DFT results

Compound, System, Theory, Remark, Result
rock-salt SrO with 8 Ba for Sr in 16 formula units, "one quasi-random cell, stress-free, space group P1", DFT-PBEsol, not checked against measurements, "lowest Γ-point optical phonon frequency (32-atom cell, no LO-TO splitting) 60 cm⁻¹; maximum optical phonon frequency at Γ (32-atom cell, LO–TO splitting neglected) 404 cm⁻¹"
perovskite BaTiO3 with 2 Ca for Ba and 2 Zr for Ti in 8 formula units, "one quasi-random cell, stress-free, space group Cm", DFT-PBEsol, not checked against measurements; its symmetry isn't settled; a negative frequency is imaginary, "lowest Γ-point optical phonon frequency (40-atom cell, no LO-TO splitting) -16 cm⁻¹; maximum optical phonon frequency at Γ (40-atom cell, LO–TO splitting neglected) 821 cm⁻¹"
dysprosium-doped TiO₂ anatase with interstitial hydrogen (1 Dy in place of Ti and 1 H_int in 16 formula units), "lowest-energy configuration found, zero stress, space group Pm", DFT-PBEsol, not checked against measurements, "lowest Γ-point optical phonon frequency (49-atom cell, no LO-TO splitting) 54 cm⁻¹; maximum optical phonon frequency at Γ (49-atom cell, LO–TO splitting neglected) 3434 cm⁻¹"